Computed values

LaIBr in P21/m; LDA; mean density of states in a window of roughly ±0.4 eV centred on EF 0.718 states/eV per atom